Simulation summary

1. NaO₆TeV (Imma): DFT-r2SCAN enthalpy of formation -1.75 eV/atom
2. BaBeSn2S6 (P1): DFT-r2SCAN total magnetic moment per atom 0.00 μB per atom